Computed values

formula; system; functional; remark; length of the newly formed Si–O bond in the product [angstrom]
hydroxylated wurtzite ZnO(0001), with 5.6 bridging OH per nm²; reaction O-H* + SiCl4 → O-SiCl3* + HCl (first ligand exchange), periodic cell with a 1.08 nm² cross section; r2SCAN+rVV10; "other bonds change too; the polar slab has an unscreened field"; 1.57